{"formula": "Mo8Ru", "sg": "I4/mmm", "case": "neutral Ru-on-Mo antisite (next to 8 Mo), 27-atom cell", "xc": "r²SCAN+SOC", "average DOS within approximately ±0.4 eV of the Fermi level [states/eV per atom]": 0.863}
{"formula": "Sr2PdNi3Sn4", "sg": "P-4m2", "case": "neutral Sr vacancy, 30-atom cell", "xc": "GAM", "average DOS within approximately ±0.4 eV of the Fermi level [states/eV per atom]": 0.630}
{"formula": "YbNi2Si2", "sg": "I4/mmm", "case": "Ag substituting for Ni, 1 in 10", "xc": "DFT (r2SCAN)", "remark": "doubtful: the average over energy may be far from the value at the Fermi level itself, and can even change the other way", "average DOS within approximately ±0.4 eV of the Fermi level [states/eV per atom]": 2.494}
{"formula": "La₃MgO", "sg": "Pm-3m", "xc": "hybrid DFT (HSE06)", "average DOS within approximately ±0.4 eV of the Fermi level [states/eV per atom]": 0.702}
{"formula": "ordered Mg₀.₂Zn₀.₈Rh", "sg": "P4/mmm", "case": "aluminum on the zinc site (site 2 of 2), substitution level 1/16", "xc": "DFT-PBEsol", "remark": "doubtful: the average over energy may be far from the value at the Fermi level itself, and can even change the other way", "average DOS within approximately ±0.4 eV of the Fermi level [states/eV per atom]": 0.798}
{"formula": "NbZrN₂", "sg": "P6₃mc", "xc": "r²SCAN+SOC", "average DOS within approximately ±0.4 eV of the Fermi level [states/eV per atom]": 0.365}
{"formula": "L12 Pt3Sn", "sg": "Pm-3m", "xc": "hybrid DFT (HSE06)", "average DOS within approximately ±0.4 eV of the Fermi level [states/eV per atom]": 0.243}
{"formula": "Co₂TiSc", "sg": "P4/mmm", "case": "niobium on the scandium site, substitution level 1/8", "xc": "DFT-PBEsol", "average DOS within approximately ±0.4 eV of the Fermi level [states/eV per atom]": 0.892, "spin polarization ratio near the Fermi energy [%]": 7.97, "net spin magnetic moment per cell [μB]": 7.514, "largest on-site spin moment [μB]": 0.625}